Simulation summary

1. Pt/Ru(0001) at +1% strain, 300 °C, 3000 Pa: our DFT code (PBE) (remark: counted from water less hydrogen) ΔE_O 1.85 eV
2. (0001) surface of osmium strained by +1.5% and held at 250 °C under a pressure of 10000 Pa: RPBE (remark: counted from water less hydrogen) ΔE_O -0.16 eV
3. Rh(111) at −1% strain, 60 °C, 100 Pa: our DFT code (PBE) (remark: counted from water less hydrogen) ΔE_O 0.69 eV
4. Os3Re/Os(0001), 400 °C, 100 Pa: VASP (RPBE) (remark: counted from water less hydrogen) ΔE_O -0.31 eV